Relaxed structures from a DFT study of La on Ca's site next to a vacancy of F in CaF2 (Fm-3m)

They can include metastable forms and reference structures, such as a clean host or a free molecule. Learned potentials proposed many of the starting structures, and made any amorphous part.

A periodic cell (Ca39F79La, charge -1, net moment 1 μB), relaxed in r2SCAN:
119
Lattice="-5.4383 8.1575 8.1575 -8.1575 8.1575 -5.4383 -8.1575 -5.4383 8.1575" pbc="T T T"
F -6.797 6.796 -4.08
Ca -8.149 5.439 -2.72
F -6.797 4.077 -1.362
F -4.087 4.079 -1.366
F -9.446 6.791 -1.363
F -6.771 6.792 -1.364
F -9.508 9.513 -1.359
Ca -2.714 2.717 -0.014
Ca -10.837 5.392 0.006
Ca -5.429 5.442 -0.009
Ca -8.152 8.152 -0.006
Ca -10.866 10.891 0.003
F -6.8 1.385 1.326
F -4.053 1.378 1.324
F -6.791 4.095 1.345
F -4.067 4.093 1.345
F -9.511 9.506 1.348
F -1.343 1.362 1.359
F -12.216 4.051 1.374
F -9.492 4.071 1.369
F -12.209 6.741 1.379
F -9.512 6.796 1.358
F -6.797 6.795 1.351
F -12.19 9.577 1.411
F -12.246 12.255 1.358
Ca -2.709 -0.002 2.687
Ca -10.866 2.7 2.717
Ca -5.43 2.739 2.674
Ca -8.15 5.451 2.722
Ca -10.876 8.16 2.72
Ca -13.599 10.893 2.734
Ca -8.099 -0.041 2.778
Ca -13.588 5.393 2.753
F -4.022 1.422 4.031
F -6.84 1.603 4.038
F -3.882 -1.436 4.052
F -12.246 1.353 4.078
F -9.55 1.387 4.078
F -14.951 4.063 4.093
F -12.226 4.062 4.094
F -9.527 4.101 4.074
F -4.079 4.083 4.076
F -6.8 4.164 4.074
F -14.956 6.791 4.145
F -12.236 6.795 4.066
F -9.518 6.808 4.074
F -6.803 6.829 4.077
F -14.964 9.517 4.088
F -12.248 9.514 4.092
F -9.534 9.516 4.072
F -14.954 12.242 4.086
F -12.249 12.237 4.079
F -14.94 14.953 4.069
La -5.572 -0.096 5.302
Ca -8.148 -2.674 5.408
Ca -10.849 -0.006 5.43
Ca -13.586 2.707 5.443
Ca -8.204 2.744 5.446
Ca -16.314 5.437 5.448
Ca -5.444 5.448 5.433
Ca -10.881 5.452 5.438
Ca -13.602 8.155 5.443
Ca -8.157 8.172 5.439
Ca -16.325 10.876 5.44
Ca -10.881 10.875 5.439
F -6.792 -4.103 6.811
F -9.55 -1.362 6.826
F -12.233 1.36 6.799
F -9.549 1.386 6.827
F -14.956 4.067 6.79
F -12.241 4.078 6.792
F -9.536 4.101 6.797
F -6.805 4.094 6.799
F -17.671 6.796 6.806
F -14.962 6.794 6.817
F -12.241 6.798 6.758
F -9.519 6.806 6.785
F -6.802 6.8 6.794
F -17.673 9.504 6.806
F -14.959 9.513 6.796
F -12.24 9.515 6.793
F -9.528 9.521 6.786
F -17.66 12.207 6.802
F -14.94 12.221 6.795
F -6.845 1.426 6.852
F -6.821 -1.432 6.992
Ca -19.042 10.888 8.149
Ca -8.189 0 8.168
Ca -10.888 2.731 8.172
Ca -13.608 5.433 8.155
Ca -8.161 5.44 8.155
Ca -16.303 8.158 8.176
Ca -10.886 8.151 8.182
Ca -13.591 10.86 8.161
F -12.266 6.762 9.409
F -9.522 -1.366 9.534
F -12.24 1.355 9.519
F -9.53 1.354 9.534
F -14.964 4.068 9.506
F -12.246 4.066 9.504
F -9.498 4.061 9.5
F -17.686 6.797 9.517
F -14.971 6.788 9.514
F -9.487 6.79 9.479
F -20.398 9.516 9.517
F -17.683 9.508 9.521
F -14.965 9.526 9.506
Ca -10.878 0 10.887
Ca -13.599 2.727 10.877
Ca -16.323 5.434 10.869
Ca -10.903 5.482 10.885
Ca -19.038 8.159 10.876
F -12.237 1.332 12.235
F -12.255 3.998 12.219
F -14.977 4.076 12.228
F -17.719 6.796 12.234
F -15.064 6.766 12.209
F -14.971 4.065 14.97
Ca -13.594 2.723 16.302

A periodic cell (Ca79F159La, charge +1, net moment 1 μB), relaxed in r2SCAN:
239
Lattice="10.8766 10.8766 5.4383 5.4383 -10.8766 -10.8766 -10.8766 10.8766 -5.4383" pbc="T T T"
F -4.052 1.377 -14.937
Ca 0.017 -2.724 -13.579
Ca 0.009 2.72 -13.586
Ca -2.663 0 -13.537
Ca -5.439 2.77 -13.545
F 1.363 -4.079 -12.23
F -1.348 -1.361 -12.218
F 1.362 -1.36 -12.223
F -4.076 1.362 -12.245
F -1.349 1.36 -12.22
F 1.36 1.358 -12.229
F -6.801 4.089 -12.226
F -4.079 4.088 -12.226
F -1.366 4.073 -12.237
F 1.357 4.075 -12.234
F 1.346 6.784 -12.24
Ca 2.724 -2.718 -10.868
Ca 0.016 0 -10.854
Ca -2.717 2.722 -10.863
Ca 2.722 2.717 -10.872
Ca -0.014 5.424 -10.875
Ca 5.436 5.439 -10.875
Ca -5.438 5.451 -10.865
Ca 2.663 8.1 -10.878
F 4.076 -6.806 -9.515
F 6.801 -6.808 -9.514
F 1.359 -4.076 -9.513
F 4.081 -4.085 -9.513
F 6.798 -4.085 -9.518
F -1.357 -1.36 -9.508
F 1.365 -1.36 -9.497
F 4.081 -1.36 -9.514
F 6.799 -1.361 -9.519
F -4.081 1.359 -9.525
F -1.359 1.36 -9.509
F 1.365 1.359 -9.507
F 4.081 1.362 -9.515
F 6.8 1.361 -9.52
F -4.081 4.081 -9.515
F -1.363 4.076 -9.514
F 1.358 4.075 -9.517
F 4.081 4.087 -9.518
F 6.799 4.085 -9.519
F -6.803 6.806 -9.507
F -4.081 6.802 -9.514
F -1.364 6.796 -9.518
F 1.347 6.786 -9.516
F 4.075 6.804 -9.515
F 6.805 6.797 -9.507
F -1.353 9.518 -9.518
F 1.368 9.511 -9.517
F 4.06 9.489 -9.5
F 6.824 9.49 -9.497
Ca 2.715 -5.428 -8.153
Ca 8.16 -5.427 -8.152
Ca 5.442 -2.718 -8.159
Ca -2.719 0 -8.158
Ca 2.727 0 -8.151
Ca 8.161 0 -8.166
Ca 0.001 2.717 -8.154
Ca 5.443 2.718 -8.162
Ca -2.72 5.439 -8.157
Ca 2.713 5.427 -8.155
Ca -5.432 8.154 -8.16
Ca -0.016 8.154 -8.154
Ca 0.002 -2.718 -8.15
Ca 8.163 5.421 -8.145
Ca 5.436 8.101 -8.102
Ca 2.665 10.876 -8.107
F 1.361 -4.079 -6.795
F 4.079 -4.076 -6.792
F 6.798 -4.076 -6.795
F 9.515 -4.08 -6.798
F 1.363 -1.359 -6.765
F 4.084 -1.36 -6.797
F 6.808 -1.36 -6.803
F 9.526 -1.36 -6.801
F 12.248 -1.365 -6.805
F -1.357 1.357 -6.789
F 1.362 1.359 -6.789
F 4.086 1.361 -6.801
F 6.809 1.36 -6.804
F 9.528 1.358 -6.801
F 12.248 1.36 -6.805
F -4.077 4.076 -6.8
F -1.358 4.081 -6.801
F 1.36 4.081 -6.799
F 4.082 4.079 -6.8
F 6.8 4.074 -6.795
F 9.521 4.077 -6.796
F 12.228 4.088 -6.8
F -6.783 6.784 -6.789
F -4.078 6.797 -6.796
F -1.364 6.801 -6.799
F 1.36 6.803 -6.804
F 4.074 6.787 -6.788
F 6.8 6.786 -6.785
F 9.513 6.801 -6.793
F -6.861 9.511 -6.801
F -4.108 9.518 -6.795
F -1.376 9.517 -6.796
F 1.341 9.517 -6.79
F 4.073 9.513 -6.809
F 6.8 9.512 -6.808
F -1.366 12.234 -6.797
F 1.346 12.236 -6.789
F 4.073 12.239 -6.807
Ca 5.462 0.002 -5.457
Ca -2.722 2.722 -5.453
Ca 2.729 2.729 -5.455
Ca -0.002 5.453 -5.451
La -10.863 10.863 -5.452
Ca 2.727 -2.723 -5.44
Ca 8.16 -2.718 -5.439
Ca 0.001 0.001 -5.435
Ca 10.874 -0.002 -5.441
Ca 8.164 2.716 -5.44
Ca 13.546 2.77 -5.44
Ca -5.422 5.421 -5.437
Ca 5.44 5.427 -5.427
Ca 10.867 5.45 -5.434
Ca -8.089 8.088 -5.408
Ca -2.726 8.159 -5.435
Ca 2.709 8.156 -5.429
Ca 8.162 8.154 -5.423
Ca -5.441 10.877 -5.433
Ca -0.02 10.877 -5.424
Ca 5.436 10.877 -5.435
Ca -2.723 13.591 -5.437
Ca 2.711 13.599 -5.428
F 4.097 -1.352 -4.092
F 6.804 -1.36 -4.078
F -1.36 1.362 -4.073
F 1.37 1.369 -4.078
F 4.104 1.375 -4.098
F 6.808 1.36 -4.08
F 9.524 1.356 -4.08
F 12.244 1.361 -4.079
F 14.934 1.379 -4.059
F -4.071 4.073 -4.077
F -1.36 4.089 -4.091
F 1.364 4.092 -4.091
F 4.079 4.08 -4.074
F 6.803 4.078 -4.079
F 9.517 4.079 -4.08
F 12.228 4.087 -4.077
F -6.777 6.777 -4.06
F -4.076 6.796 -4.076
F -1.361 6.801 -4.08
F 1.357 6.801 -4.08
F 4.078 6.8 -4.081
F 6.797 6.797 -4.077
F 9.517 6.801 -4.074
F -6.799 9.509 -4.066
F -4.087 9.517 -4.073
F -1.369 9.516 -4.074
F 1.352 9.518 -4.079
F 4.074 9.52 -4.089
F 6.796 9.519 -4.087
F -6.807 12.238 -4.073
F -4.09 12.233 -4.076
F -1.369 12.236 -4.074
F 1.351 12.237 -4.079
F 4.075 12.238 -4.088
F -1.362 14.949 -4.081
F -4.082 14.953 -4.079
F 1.358 14.954 -4.077
F 4.076 14.961 -4.078
F 1.368 -1.365 -4.013
Ca 2.791 0.028 -2.787
Ca 0.002 2.774 -2.776
Ca 8.155 -0.001 -2.719
Ca 5.458 2.729 -2.724
Ca 10.864 2.72 -2.717
Ca -2.721 5.449 -2.722
Ca 8.158 5.438 -2.72
Ca 2.724 5.452 -2.724
Ca -0.004 8.16 -2.716
Ca 5.434 8.161 -2.725
Ca -2.721 10.876 -2.711
Ca 2.711 10.879 -2.722
Ca -0.004 13.597 -2.716
Ca 5.435 13.595 -2.723
Ca -2.73 16.297 -2.726
Ca 2.724 16.311 -2.722
F -1.376 1.377 -1.389
F 1.388 1.378 -1.386
F 4.08 1.369 -1.365
F 6.791 1.357 -1.358
F -1.36 4.069 -1.364
F 1.365 4.069 -1.363
F 4.091 4.091 -1.361
F 6.801 4.082 -1.358
F 9.514 4.073 -1.362
F 12.237 4.074 -1.365
F -1.36 6.791 -1.356
F 1.358 6.792 -1.361
F 4.079 6.802 -1.361
F 6.797 6.8 -1.365
F 9.518 6.796 -1.363
F -1.361 9.515 -1.356
F 1.357 9.519 -1.361
F 4.073 9.518 -1.37
F 6.795 9.518 -1.369
F 9.519 9.519 -1.353
F -1.361 12.238 -1.357
F 1.357 12.247 -1.361
F 4.073 12.238 -1.369
F 6.796 12.237 -1.368
F -1.36 14.961 -1.358
F 1.358 14.985 -1.36
F 4.079 14.954 -1.361
F -1.369 17.674 -1.368
F 1.366 17.738 -1.364
Ca 2.776 2.774 0.002
Ca 0.001 5.443 0
Ca 10.873 5.42 -0.016
Ca 5.448 5.452 -0.002
Ca 2.715 8.16 -0.004
Ca 8.147 8.153 -0.02
Ca 0 10.878 0
Ca 5.422 10.878 -0.02
Ca 2.716 13.598 -0.004
F 9.501 6.777 1.339
F 12.231 6.783 1.345
F 6.786 9.515 1.343
F 6.789 12.237 1.343
F 4.09 4.089 1.364
F 4.076 6.799 1.357
F 6.798 6.801 1.36
F 4.078 9.517 1.352
F 9.51 9.509 1.359
F 4.079 12.236 1.352
F 4.08 14.951 1.359
Ca 10.85 8.088 2.65
Ca 5.426 8.154 2.71
Ca 8.103 10.876 2.66
Ca 5.43 13.597 2.712
F 9.499 9.489 4.05

A periodic cell (Ca79F159La), relaxed in r2SCAN:
239
Lattice="10.8766 10.8766 5.4383 5.4383 -10.8766 -10.8766 -10.8766 10.8766 -5.4383" pbc="T T T"
F -4.074 1.357 -14.958
Ca -2.713 -0.002 -13.599
Ca -5.429 2.719 -13.599
Ca -0.012 2.724 -13.591
F 1.364 -4.073 -12.233
F -1.355 -1.36 -12.236
F 1.349 -1.361 -12.22
F -4.079 1.357 -12.239
F -1.364 1.358 -12.234
F 1.345 1.364 -12.219
F -6.791 4.084 -12.238
F -4.078 4.076 -12.238
F -1.364 4.077 -12.238
F 1.359 4.077 -12.237
F 1.354 6.799 -12.244
Ca 5.438 -5.45 -10.867
Ca 2.714 -2.722 -10.862
Ca -0.011 -0.001 -10.864
Ca 5.434 -0.001 -10.868
Ca -2.72 2.716 -10.876
Ca 2.712 2.723 -10.866
Ca -5.434 5.444 -10.878
Ca -0.004 5.436 -10.877
Ca 5.435 5.448 -10.867
Ca 2.711 8.154 -10.875
F -1.372 9.505 -9.594
F 4.078 -6.801 -9.513
F 6.799 -6.802 -9.517
F 1.357 -4.076 -9.512
F 4.078 -4.081 -9.513
F 6.795 -4.081 -9.517
F -1.364 -1.361 -9.514
F 1.356 -1.359 -9.51
F 4.075 -1.36 -9.503
F 6.795 -1.361 -9.522
F -4.075 1.355 -9.516
F -1.363 1.355 -9.514
F 1.357 1.355 -9.512
F 4.075 1.36 -9.517
F 6.796 1.36 -9.516
F -4.085 4.069 -9.523
F -1.361 4.067 -9.521
F 1.355 4.07 -9.515
F 4.076 4.08 -9.515
F 6.795 4.08 -9.515
F -6.81 6.793 -9.523
F -4.089 6.788 -9.528
F -1.372 6.779 -9.536
F 1.369 6.779 -9.535
F 4.082 6.802 -9.512
F 6.8 6.796 -9.517
F 1.369 9.518 -9.513
F 4.095 9.514 -9.529
F 6.804 9.517 -9.519
Ca 2.721 -5.431 -8.158
Ca 8.156 -5.439 -8.158
Ca -0.003 -2.716 -8.154
Ca 5.436 -2.718 -8.156
Ca 2.716 0 -8.152
Ca 8.157 -0.001 -8.159
Ca -0.004 2.715 -8.153
Ca 5.436 2.718 -8.156
Ca -2.726 5.426 -8.164
Ca 2.713 5.438 -8.16
Ca 8.16 5.436 -8.159
Ca -0.048 8.148 -8.167
Ca -5.451 8.151 -8.165
Ca 5.454 8.153 -8.161
Ca -2.729 10.828 -8.168
Ca 2.767 10.875 -8.205
F 1.357 -4.08 -6.797
F 4.075 -4.077 -6.797
F 6.792 -4.084 -6.807
F 9.515 -4.083 -6.809
F 1.356 -1.36 -6.795
F 4.073 -1.361 -6.795
F 6.792 -1.36 -6.809
F 9.514 -1.36 -6.829
F 12.234 -1.36 -6.796
F -1.362 1.346 -6.796
F 1.357 1.358 -6.795
F 4.076 1.359 -6.8
F 6.796 1.357 -6.806
F 9.516 1.359 -6.798
F 12.238 1.362 -6.8
F -1.362 4.047 -6.798
F -4.083 4.068 -6.798
F 1.359 4.079 -6.798
F 4.079 4.076 -6.798
F 6.801 4.074 -6.799
F 9.518 4.079 -6.8
F 12.236 4.082 -6.802
F -1.372 6.721 -6.81
F -6.809 6.794 -6.799
F -4.099 6.778 -6.811
F 1.369 6.801 -6.797
F 4.096 6.784 -6.8
F 6.806 6.794 -6.798
F 9.519 6.799 -6.803
F -9.529 9.515 -6.801
F -6.829 9.516 -6.799
F -4.155 9.505 -6.811
F 1.474 9.51 -6.805
F 4.116 9.51 -6.804
F 6.813 9.515 -6.8
F 4.08 12.239 -6.801
F 1.387 12.263 -6.835
F -1.367 12.35 -6.806
Ca 8.15 -2.725 -5.45
Ca 13.6 2.723 -5.451
Ca 10.877 5.45 -5.451
Ca -2.729 8.148 -5.488
La -0.048 10.828 -5.487
Ca 2.714 -2.717 -5.437
Ca -0.003 -0.001 -5.436
Ca 5.434 -0.001 -5.44
Ca 10.873 -0.003 -5.435
Ca -2.718 2.715 -5.438
Ca 2.716 2.718 -5.439
Ca 8.155 2.711 -5.44
Ca -5.44 5.435 -5.439
Ca -0.004 5.441 -5.443
Ca 5.451 5.424 -5.44
Ca 2.767 8.109 -5.44
Ca -8.158 8.159 -5.441
Ca 8.162 8.158 -5.442
Ca -5.434 10.873 -5.443
Ca 5.447 10.873 -5.441
Ca -2.767 13.644 -5.44
Ca 2.754 13.631 -5.434
F 1.352 -1.36 -4.078
F 4.067 -1.361 -4.082
F 6.778 -1.372 -4.098
F -1.362 1.358 -4.077
F 1.354 1.359 -4.08
F 4.069 1.357 -4.08
F 6.78 1.369 -4.097
F 9.519 1.369 -4.076
F 12.25 1.373 -4.087
F 14.972 1.364 -4.092
F -4.08 4.069 -4.081
F -1.36 4.079 -4.079
F 1.361 4.075 -4.078
F 4.082 4.073 -4.081
F 6.804 4.081 -4.077
F 9.516 4.095 -4.092
F 12.242 4.096 -4.092
F -6.805 6.796 -4.081
F -4.096 6.779 -4.07
F -1.358 6.801 -4.07
F 1.373 6.789 -4.067
F 4.096 6.783 -4.075
F 6.802 6.801 -4.083
F 9.52 6.803 -4.082
F -6.794 9.516 -4.08
F -4.074 9.519 -4.07
F 1.386 9.479 -4.053
F 4.079 9.513 -4.078
F 6.797 9.515 -4.079
F -6.798 12.238 -4.078
F -4.087 12.25 -4.066
F 4.093 12.234 -4.08
F -1.397 12.264 -4.052
F -4.094 14.972 -4.075
F -1.366 14.957 -4.074
F 1.356 14.97 -4.078
F 4.082 14.96 -4.076
F -1.367 9.51 -3.965
F 1.415 12.293 -4.022
Ca 10.876 2.767 -2.767
Ca 2.716 -0.002 -2.722
Ca 0 2.719 -2.724
Ca 5.439 2.71 -2.726
Ca -2.724 5.438 -2.728
Ca 2.723 5.424 -2.717
Ca 8.155 5.452 -2.725
Ca -0.002 8.109 -2.673
Ca -5.437 8.154 -2.728
Ca 5.445 8.156 -2.718
Ca -2.767 10.876 -2.672
Ca 2.753 10.88 -2.684
Ca 8.156 10.875 -2.716
Ca 0 13.632 -2.682
Ca 5.444 13.596 -2.716
Ca -2.727 16.325 -2.715
Ca 2.717 16.323 -2.715
F -1.357 1.359 -1.363
F 1.362 1.36 -1.363
F 4.08 1.359 -1.361
F 6.802 1.369 -1.359
F -1.358 4.078 -1.361
F 1.359 4.073 -1.358
F 4.078 4.077 -1.36
F 6.785 4.095 -1.364
F 9.511 4.115 -1.366
F 12.238 4.08 -1.362
F 4.075 6.801 -1.364
F 6.795 6.803 -1.361
F 9.514 6.811 -1.359
F 1.361 9.514 -1.361
F 4.086 9.516 -1.357
F 6.797 9.517 -1.358
F 9.514 9.517 -1.358
F -1.365 12.24 -1.358
F 4.083 12.237 -1.352
F 6.796 12.231 -1.359
F -1.364 14.964 -1.35
F 1.358 14.962 -1.35
F 4.073 14.951 -1.362
F -1.365 17.675 -1.357
F 1.352 17.675 -1.358
F -1.363 6.785 -1.343
F 1.363 6.783 -1.345
F -1.365 9.511 -1.323
F 1.357 12.236 -1.346
Ca 0.01 -0.002 -0.012
Ca 2.722 2.714 -0.003
Ca 5.426 5.449 -0.002
Ca 10.872 5.447 0
Ca 2.719 8.156 0.006
Ca 8.156 8.161 0.002
Ca 5.445 10.876 0.008
Ca 2.72 13.598 0.009
F 4.077 9.517 1.347
F 4.074 4.081 1.357
F 4.074 6.799 1.356
F 6.793 6.802 1.355
F 9.511 6.797 1.361
F 12.229 6.803 1.362
F 6.797 9.517 1.362
F 9.512 9.516 1.36
F 4.078 12.236 1.36
F 6.797 12.232 1.361
F 4.077 14.953 1.36
Ca 5.434 8.16 2.718
Ca 10.871 8.159 2.72
Ca 8.156 10.876 2.722
Ca 5.438 13.594 2.72
F 9.511 9.517 4.078

A periodic cell (Ca79F159La, charge -1, net moment 1 μB), relaxed in r2SCAN:
239
Lattice="10.8766 10.8766 5.4383 5.4383 -10.8766 -10.8766 -10.8766 10.8766 -5.4383" pbc="T T T"
F -4.078 1.356 -14.957
Ca -2.708 -0.003 -13.603
Ca -5.436 2.713 -13.597
Ca -0.011 2.725 -13.588
F 1.365 -4.075 -12.225
F -1.346 -1.359 -12.233
F 1.358 -1.361 -12.215
F -4.069 1.358 -12.24
F -1.36 1.358 -12.232
F 1.35 1.366 -12.217
F -6.792 4.082 -12.239
F -4.079 4.074 -12.239
F -1.366 4.08 -12.235
F 1.358 4.08 -12.232
F 1.353 6.799 -12.249
Ca 5.437 -5.449 -10.867
Ca 2.721 -2.716 -10.863
Ca 0.003 0 -10.87
Ca 5.434 -0.002 -10.867
Ca -2.718 2.717 -10.876
Ca 2.717 2.719 -10.87
Ca -5.44 5.436 -10.878
Ca -0.003 5.445 -10.869
Ca 5.434 5.442 -10.87
Ca 2.712 8.153 -10.877
F -1.392 9.479 -9.626
F 1.389 9.509 -9.557
F 4.08 -6.8 -9.514
F 6.797 -6.803 -9.516
F 1.359 -4.071 -9.508
F 4.081 -4.081 -9.509
F 6.795 -4.08 -9.514
F -1.357 -1.357 -9.515
F 1.361 -1.355 -9.505
F 4.077 -1.359 -9.481
F 6.797 -1.363 -9.517
F -4.068 1.357 -9.518
F -1.356 1.355 -9.516
F 1.363 1.355 -9.507
F 4.077 1.36 -9.506
F 6.797 1.362 -9.512
F -4.085 4.066 -9.525
F -1.36 4.064 -9.52
F 1.357 4.067 -9.515
F 4.079 4.077 -9.514
F 6.796 4.078 -9.516
F -6.814 6.788 -9.525
F -4.095 6.781 -9.531
F -1.371 6.775 -9.538
F 1.379 6.776 -9.538
F 4.088 6.798 -9.515
F 6.801 6.794 -9.518
F 4.094 9.513 -9.527
F 6.8 9.518 -9.52
Ca 2.718 -5.433 -8.155
Ca 8.155 -5.439 -8.158
Ca 0.001 -2.711 -8.154
Ca 5.436 -2.717 -8.15
Ca -2.718 0.001 -8.159
Ca 8.158 -0.001 -8.158
Ca -0.001 2.716 -8.153
Ca 5.437 2.716 -8.152
Ca -2.722 5.437 -8.16
Ca 2.71 5.44 -8.158
Ca 8.161 5.435 -8.16
Ca -5.448 8.15 -8.166
Ca -0.029 8.199 -8.151
Ca 5.451 8.158 -8.159
Ca 2.725 10.875 -8.19
Ca 2.722 0.001 -8.143
Ca -2.662 10.838 -8.1
F 1.359 -4.066 -6.796
F 4.074 -4.077 -6.795
F 6.787 -4.09 -6.808
F 9.513 -4.084 -6.813
F 1.356 -1.356 -6.791
F 4.076 -1.361 -6.782
F 6.791 -1.361 -6.809
F 9.511 -1.361 -6.844
F 12.23 -1.361 -6.813
F -1.362 1.348 -6.798
F 1.357 1.354 -6.791
F 4.079 1.359 -6.791
F 6.795 1.357 -6.804
F 9.513 1.36 -6.815
F 12.234 1.362 -6.812
F -1.362 4.04 -6.799
F -4.084 4.063 -6.801
F 1.361 4.063 -6.798
F 4.08 4.074 -6.796
F 6.799 4.076 -6.802
F 9.518 4.08 -6.804
F 12.234 4.081 -6.807
F -1.38 6.711 -6.818
F -6.815 6.791 -6.799
F -4.101 6.774 -6.808
F 1.378 6.767 -6.794
F 4.102 6.781 -6.8
F 6.809 6.794 -6.798
F 9.519 6.797 -6.8
F 1.557 9.442 -6.823
F -9.539 9.515 -6.798
F -6.844 9.515 -6.797
F -4.188 9.478 -6.828
F 4.154 9.511 -6.801
F 6.833 9.514 -6.801
F 4.095 12.236 -6.802
F 1.418 12.308 -6.845
F -1.401 12.483 -6.839
La -0.134 10.782 -5.572
Ca 13.599 2.723 -5.454
Ca -2.712 8.199 -5.467
Ca 2.715 -2.715 -5.433
Ca 8.146 -2.726 -5.445
Ca -0.005 0.001 -5.434
Ca 5.45 -0.002 -5.42
Ca 10.863 -0.007 -5.412
Ca -2.72 2.716 -5.441
Ca 2.717 2.717 -5.436
Ca 8.154 2.709 -5.435
Ca -5.433 5.442 -5.442
Ca 5.451 5.428 -5.439
Ca 10.879 5.447 -5.447
Ca -0.01 5.45 -5.448
Ca 2.758 8.112 -5.433
Ca -8.158 8.16 -5.441
Ca 8.167 8.159 -5.442
Ca -5.409 10.869 -5.448
Ca 5.449 10.873 -5.447
Ca -2.765 13.621 -5.431
Ca 2.732 13.612 -5.436
F 1.348 -1.357 -4.076
F 4.061 -1.362 -4.076
F 6.779 -1.373 -4.094
F -1.366 1.354 -4.079
F 1.351 1.356 -4.077
F 4.065 1.355 -4.076
F 6.782 1.375 -4.092
F 9.512 1.39 -4.117
F 12.262 1.385 -4.118
F 14.969 1.364 -4.092
F -4.081 4.066 -4.084
F -1.363 4.064 -4.08
F 1.36 4.067 -4.076
F 4.081 4.072 -4.082
F 6.802 4.089 -4.078
F 9.517 4.104 -4.095
F 12.248 4.102 -4.098
F -6.807 6.795 -4.081
F -4.099 6.776 -4.06
F -1.354 6.767 -4.061
F 1.381 6.768 -4.059
F 4.104 6.777 -4.069
F 6.806 6.807 -4.085
F 9.524 6.81 -4.082
F -6.807 9.513 -4.078
F 1.391 9.461 -4.05
F 4.092 9.511 -4.079
F 6.806 9.516 -4.081
F -6.805 12.239 -4.077
F 4.102 12.231 -4.085
F -4.1 14.98 -4.068
F -1.367 14.981 -4.072
F 1.354 14.983 -4.08
F 4.079 14.956 -4.076
F -4.114 9.51 -4.046
F -4.115 12.263 -4.049
F -1.405 12.308 -4.02
F 1.415 12.302 -4.023
F -1.382 9.444 -3.881
Ca 10.883 2.743 -2.765
Ca 2.715 -0.003 -2.714
Ca -0.004 2.718 -2.725
Ca 5.444 2.708 -2.724
Ca -2.722 5.442 -2.731
Ca 2.723 5.421 -2.717
Ca 8.161 5.452 -2.72
Ca 0.007 8.113 -2.682
Ca -5.435 8.153 -2.724
Ca 5.444 8.159 -2.722
Ca -2.748 10.876 -2.71
Ca 2.723 10.877 -2.719
Ca 0 13.614 -2.703
Ca 5.44 13.593 -2.721
Ca -2.726 16.322 -2.718
Ca 2.713 16.319 -2.718
F -1.362 1.357 -1.367
F 1.351 1.358 -1.36
F 4.064 1.358 -1.36
F 6.76 1.39 -1.363
F -1.356 4.077 -1.362
F 1.358 4.069 -1.357
F 4.076 4.076 -1.357
F 6.783 4.104 -1.362
F 12.239 4.104 -1.363
F 9.513 4.173 -1.363
F 4.078 6.801 -1.363
F 6.795 6.809 -1.361
F 9.514 6.842 -1.361
F 1.365 9.512 -1.351
F 4.082 9.516 -1.366
F 6.798 9.521 -1.365
F 9.515 9.529 -1.359
F 4.077 12.235 -1.364
F 6.795 12.23 -1.365
F -1.364 14.963 -1.351
F 1.358 14.96 -1.352
F 4.074 14.951 -1.363
F -1.363 17.673 -1.36
F 1.349 17.675 -1.358
F -1.361 6.783 -1.337
F 1.37 6.776 -1.338
F -1.357 9.512 -1.284
F -1.362 12.239 -1.34
F 1.357 12.233 -1.339
Ca 2.722 2.709 -0.001
Ca 5.43 5.446 -0.003
Ca 10.868 5.452 -0.003
Ca 2.719 8.158 0.001
Ca 8.153 8.166 -0.001
Ca 5.436 10.877 -0.005
Ca 2.718 13.595 0.001
F 4.076 9.518 1.338
F 4.077 12.235 1.349
F 4.07 4.082 1.359
F 4.073 6.799 1.354
F 6.793 6.807 1.352
F 9.507 6.811 1.361
F 12.228 6.812 1.365
F 6.792 9.521 1.351
F 9.509 9.52 1.36
F 6.792 12.231 1.351
F 4.076 14.952 1.356
Ca 5.432 8.163 2.717
Ca 10.868 8.161 2.721
Ca 8.145 10.876 2.721
Ca 5.436 13.591 2.718
F 9.507 9.518 4.075
Ca 10.875 10.874 5.434
